Simulation summary

CoAu$_{5}$InSn (Pm, no. 6) / DFT (PBEsol) / average volume per atom 17.3 Å3/atom
BaSr$_{3}$Cu$_{4}$O$_{6}$ (P1, no. 1) / r2SCAN meta-GGA / average volume per atom 19.0 Å3/atom